Within rev-vdW-DF2, the reaction AlH3Cl* → AlH3* + Cl* on Al/Cu-terminated η2-CuAl(001) (axes b < c < a) (remark: an earlier saddle may be higher) is found to have a transition-state Al–Cl bond length for the bond being broken of 3.18 Å, a rigid-slab imaginary frequency at the first-order saddle point, given as a positive number of 32 cm⁻¹, a net Bader charge on the adsorbate in the activated complex of -1.31 e and a ΔZPE‡ (forward) of -0.04 eV.
Within rev-vdW-DF2, the reaction Al(CH3CH(CH2)CH3)2Cl* → Al(CH3CH(CH2)CH3)2* + Cl* on Al-terminated D023-ZrAl3(110) is found to have a transition-state Al–Cl bond length for the bond being broken of 3.19 Å, a rigid-slab imaginary frequency at the first-order saddle point, given as a positive number of 52 cm⁻¹, a net Bader charge on the adsorbate in the activated complex of -1.28 e and a ΔZPE‡ (forward) of -0.01 eV.